Calculated properties

crystal	space group	case	method	remark	result
ordered AlP<sub>0.75</sub>As<sub>0.25</sub>	Amm2	-	MACE-MPA-0+D3(BJ) (machine-learned potential)	without LO-TO splitting	maximum zone-center phonon frequency (no LO-TO splitting) 422 cm-1
Fe<sub>5</sub>Co<sub>2</sub>PdNi<sub>2</sub>	P4/mmm	pressure: 6 GPa	vdW-DF-cx	-	D(E) averaged from about 0.2 eV below to about 0.2 eV above E<sub>F</sub> 1.159 states/eV per atom; spin polarisation in the vicinity of the Fermi level -74.83 %; maximum local spin moment 2.830 μ_B